Calculated properties

1. ScAl7N8 in Cm, Mg on Al's site, an ordered alloy, on the 2a site with 4 N neighbours at a mean 1.91 Å: HSE06 nearest-neighbour Mg–N distance, charge state 0 2.01 Å, Mg off-site displacement, q = 0 0.13 Å